ordered Ba₀.₅Sr₀.₅BiO₃ (space group P2₁, #4) by r2SCAN meta-GGA → pressure derivative of the band gap -1.4 meV/GPa, calculated band gap volume deformation potential 0.16 eV, calculated aV (lowest direct gap) -0.21 eV, bulk modulus 113 GPa
VPdAu2 (space group P21/m) by r2SCAN meta-GGA → enthalpy of formation -0.15 eV per atom
TiTaIrPt (space group I4̄m2, #119) by r2SCAN meta-GGA → G 102 GPa, Young's modulus 270 GPa, negative ratio of transverse to axial strain 0.32, mass per unit volume 16.5 g/cm³, bulk modulus 250 GPa, universal anisotropy 0.73
RbCeSeS (space group R3m, #160) by r²SCAN+rVV10 → Vzz(Rb) -4.53 ×10²¹ V/m², (Vxx − Vyy)/Vzz at the Rb site 0.00, size of the Rb NMR quadrupolar coupling CQ 14.6 MHz, highest pure quadrupole resonance frequency of rubidium 7.32 MHz, Vzz(Se) 0.97 ×10²¹ V/m², (Vxx − Vyy)/Vzz at the Se site 0.00
Bi₃In₄S₁₀ (space group P1̄, #2) by HSE06 hybrid DFT → calculated electronic band gap 1.58 eV
ScPd₄Al₃ (space group R3̄m, #166) by r2SCAN meta-GGA → density of states at the Fermi level 0.39 per eV per atom
Li₇N₂Br (space group Cmmm, #65) by r2SCAN meta-GGA → Vzz(N) -0.40 ×10²¹ V/m², (Vxx − Vyy)/Vzz at the N site 0.65, size of the N NMR quadrupolar coupling CQ 0.196 MHz, highest pure quadrupole resonance frequency of nitrogen 0.179 MHz, Vzz(Br) 5.20 ×10²¹ V/m², (Vxx − Vyy)/Vzz at the Br site 0.15
BaMoO4 (space group Pnma) by r²SCAN shifted to the HSE06 gap → refractive index along the a axis at 589 nm 1.97, real part of the refractive index for E ∥ b at 589 nm 1.95, c-axis refractive index at 589 nm 1.94
YAlB4 (space group Pbam) by r2SCAN meta-GGA → CIELAB lightness L* 73, CIE a* 1, b* coordinate in CIELAB colour space 4, CIE 1976 a,b chroma 5
K₂AlF₅·H₂O (space group Cmcm, #63) by r2SCAN meta-GGA → effective mass of electrons along the crystallographic c axis 0.54 m_e, conduction-band effective mass along b 0.56 m_e, effective electron mass in the a direction 0.57 m_e
BiMgSc₂O₆ (space group R3, #146) by HSE06 hybrid DFT → highest O on-site moment magnitude within atom-centered spheres 0.18 μB, highest Bi on-site moment magnitude within atom-centered spheres 0.12 μB
WMn₄Ru (space group F4̄3m, #216) by r2SCAN meta-GGA → electron occupation of the 5d subshell per tungsten atom 5.1, occupied W 5d band center relative to the Fermi level -2.76 eV, electron occupation of the 3d subshell per manganese atom 5.8, occupied Mn 3d band center relative to the Fermi level -2.76 eV, electron occupation of the 4d subshell per ruthenium atom 7.3, occupied Ru 4d band center relative to the Fermi level -2.84 eV